DFT results

| Compound | System | Functional | Remark | Result |
|---|---|---|---|---|
| reaction Al(N(CH3)2)2(EtCp)* → Al(N(CH3)2)(EtCp)* + N(CH3)2* on Al/Ru-terminated RuAl(110) | - | optB88-vdW//rev-vdW-DF2 | this method puts whole depositions too far uphill; an adsorbate's ring lies on the surface, and has nearly left its metal | reaction energy (each species adsorbed separately) 0.60 eV |
| amorphous Si3N4 with 4.3 NH2 and 4.3 NH per nm² | etch step (*N)3Si(NH2) + HF(g) + H2O(g) → (*N)2SiF(NH2) + *NH + H2O(g) (HF breaking the Si-N back bond, with H2O as the proton's relay), at the Si that starts bonded to N at 1.73, N at 1.73, N at 1.79 and N at 1.79 Å, whose 1.79 Å bond breaks, 1.16 nm² cell | RPBE//r2SCAN+rVV10 | not checked against measurements; one patch of a glass that a learned potential made; one site of one small amorphous model; the product has a lower form; the surface is metastable, as it has a lower form | reaction energy (from the separated reactants to the separated products, at the best site found) -1.66 eV |
| bond scission of adsorbed SiH(CH3)2 that gives Si(CH3)2* and H* on platinum (111) | - | RPBE//rev-vdW-DF2 | not checked against measurements | reaction energy (each species adsorbed separately) -0.99 eV |
| reaction Al(hfac)Cl2* → Al(hfac)Cl* + Cl* on Al/Cu-terminated η2-CuAl(001) (axes b < c < a) | hfac: hexafluoroacetylacetonate | rev-vdW-DF2 | this method puts whole depositions too far uphill | reaction energy (each species adsorbed separately) -0.27 eV |
| surface reaction ZrCpCl3* + Al(CH3)2* → ZrCpCl2* + Al(CH3)2Cl* on the Al-terminated (110) surface of D0_23 ZrAl3 | - | RPBE//rev-vdW-DF2 | this method puts whole depositions too far uphill | reaction energy (each species adsorbed separately) -0.59 eV |
| SiIN(CH3)2(ads) → SiN(CH3)2(ads) + I(ads) on Ti5Si3(0001) with mixed Si/Ti termination | - | optB88-vdW//rev-vdW-DF2 | not checked against measurements; the program warned about an electronic state | reaction energy (each species adsorbed separately) -0.91 eV |
| glassy InGaZnO4 | reaction Ga-O + HBr → Ga-Br + H-O of one molecule with one Ga-O bond, lowest of all such bonds tested | r2SCAN on r2SCAN+rVV10 geometries | the same calculation in r2SCAN+rVV10 missed its lab check on reaction energies; a learned potential made the glass; the search is unsure in glasses with a metal; includes a lasting rearrangement of the glass | reaction energy (from the free gas and the empty glass, negative if favourable) -0.44 eV |
| the reaction Ni(CH3CH(CH3)NCHCHNC(CH3)CH3)* → Ni* + CH3CH(CH3)NCHCHNC(CH3)CH3* on Ni/Si-terminated NiSi(010) (axes b < a < c) | - | rev-vdW-DF2 | this method puts whole depositions too far uphill | reaction energy (each species adsorbed separately) -0.11 eV |